Simulation summary

We ran HSE06 on a-Ta₀.₄Si₀.₃₅Y₀.₂₅O₁.₀₃₈N₀.₆₉₂ (remark: a learned potential made the glass) and found that its calculated gap with tail states is 3.60 eV. When amorphous 52.4SiO₂–22Y₂O₃–25.6MgO (mol%) is calculated with HSE06 (remark: a learned potential made the glass), the calculated gap with tail states is 5.47 eV. We ran HSE06 on amorphous Si50Y36Al14 oxide (remark: a learned potential made the glass) and found that its calculated gap with tail states is 5.74 eV. We ran HSE06 on amorphous 48.1La₂O₃–51.9SiO₂ (mol%) (remark: a learned potential made the glass) and found that its calculated gap with tail states is 5.37 eV.